When the band of the symmetric Ge-H stretch of GeH3 bonded to Ge (one mode per cell) at the reacting site after the step GeH4(g) → GeH3* + H* (at neighbouring atoms of two dimers in one row (bare Si and bare Ge)) on clean, 2×1-reconstructed (001) face of silicon (supercell cross-section 2.4 nm²) is calculated with rev-vdW-DF2 (remark: the product may have lower forms), the mean length of the stretching bonds is 1.541 Å.